First-principles data

tetragonal NiIr3 (P4/mmm), neutral Ni vacancy (V_Ni), simulation box of 32 atoms by r2SCAN → average displacement of first-nearest-neighbor atoms away from the defect site -0.022 Å, maximum atomic displacement in the host lattice 0.025 Å
rhombohedral Hg4MgTe5 (R3m), (010) face, 6.9 Å thick by HSE06 (remark: doubtful: the cell's symmetry or starting geometry may have kept it from a lower structure) → calculated band gap Eg 1.63 eV
B2 CuPd, substitutional Rh impurity at the Cu site (Rh_Cu), 1 of 16 replaced by PET-OMat-S (machine-learned potential) → substitution energy 1.01 eV
Cd4Zn3SeS6 (C2), far pair by r2SCAN → pairwise interaction energy ΔE_int (positive = repulsive) -0.017 eV
rhombohedral Nb2GaC (niobium gallium carbide) (R-3m), neutral Nb vacancy (V_Nb), relative to the pure elements, supercell of 28 atoms by HSE06 (remark: doubtful: it includes the strain energy of another functional's geometry) → energy of formation 3.03 eV
β-SrCN2 (R-3m) by optB88-vdW → calculated width of the largest electronic gap close to EF 3.020 eV, calculated energy gap between occupied and unoccupied states 3.020 eV
tetragonal Sn2Rh2Sr (P4/nmm), neutral Rh antisite on the Sn site (Rh_Sn) (4-fold site), relative to the pure elements, supercell of 30 atoms by AM05 (remark: doubtful: it includes the strain energy of another functional's geometry) → energy of formation 1.65 eV
tetragonal PdTa (P4/nmm), substitutional Ca impurity at the Ta site (Ca_Ta), 1 of 16 replaced by HSE06 → substitution energy 1.46 eV
ZrSe2I2, P substituting for Se (site 1 of 2) in a sheet, 1 in 12 by WC (remark: doubtful) → IP 5.29 eV
tetragonal Ir5Mo4Mg (P4/mmm), (110) face, 3.9 Å thick by PBEsol → workfunction 4.66 eV
RbPbTlBr6 (P312), (11-20) surface, 3.8 Å film by mBEEF → calculated lowest direct band-gap energy E_dir 2.314 eV
monoclinic Al2Ga2P3Sb (Pm) by evGW0@r2SCAN → calculated width of the largest electronic gap close to EF 1.106 eV, calculated energy gap between occupied and unoccupied states 1.106 eV
tetragonal Ir3RuCa2Si4 (P-4m2), neutral Ru vacancy (V_Ru), simulation box of 40 atoms by LDA → electronic DOS in a window of about ±0.4 eV centered on the Fermi energy 0.460 states/eV per atom
cubic Mo3Nb (Fm-3m), (110) face, 6.7 Å thick by r2SCAN → calculated band gap Eg 0.00 eV
tetragonal AlInSe2 (I4/mcm), (100) face, 8.1 Å thick by PBEsol → workfunction 5.08 eV
tetragonal Ga5As4Sb (I-4) by PBEsol → heat of formation -0.27 eV per atom
monoclinic Zr2MnIn2Se6 (C2/m), (010) face, 11.3 Å thick by r2SCAN → conduction band minimum below the vacuum level 4.53 eV
cubic RuPu (Pm-3m), (110) face, 7.0 Å thick by PBEsol+SOC (remark: doubtful) → net spin moment 1.95 Bohr magnetons per atom
tetragonal In5P4As (I-4), (100) face, 9.3 Å thick by AM05 (remark: doubtful: it includes the strain energy of another functional's geometry) → surface energy γ 0.79 J/m²
rhombohedral HgCd6Se7 (R3m), neutral Hg antisite on the Cd site (Hg_Cd) (site 3 of 6), relative to the pure elements, supercell of 42 atoms by r2SCAN → energy of formation 1.05 eV
hexagonal zirconium(II) oxide (P-62m), (10-10) face, 12.1 Å thick by HSE06 → workfunction 3.67 eV
tetragonal Al2SiSe (I-42d) by WC → heat of formation -0.29 eV per atom
RhCo3 (Pm-3m), Au substituting for Rh, 1 in 8 by LDA (remark: doubtful) → M_tot per cell 41.61 μ_B
Mo5Ge3C (P63/mcm) by PBEsol → electronic DOS in a window of about ±0.4 eV centered on the Fermi energy 0.725 states/eV per atom
orthorhombic IrRuLa4 (Cmmm), (100) face, 9.4 Å thick by r2SCAN → workfunction 2.56 eV
orthorhombic Zn3S2Se (Cmc2_1), (110) face, 3.8 Å thick by PBEsol → IP 6.19 eV
chalcopyrite silver indium disulfide (I-42d), substitutional Lu impurity at the Ag site (Lu_Ag), 25% Lu doping by WC → maximum site-projected spin moment 0.002 μ_B
monoclinic Sn4GeS5Se5 (Cm), two-dimensional crystal, 2-layer-thick film by HSE06+D3 → calculated band gap Eg 1.28 eV
Gd2ZrO5 (Cmcm) by SevenNet-l3i5 (machine-learned potential) → average volume per atom 16.5 Å³ per atom
tetragonal ZnAuCa4 (P4/mmm), (101) face, 10.5 Å thick by rev-vdW-DF2 (remark: doubtful: it includes the strain energy of another functional's geometry) → surface energy γ 0.85 J/m²
tetragonal GaPd6Zr (P4/mmm) by HSE06 → electronic DOS in a window of about ±0.4 eV centered on the Fermi energy 0.222 states/eV per atom
AgCuNiSn (R-3m), (10-10) surface, 3.8 Å film by PBEsol → workfunction 4.11 eV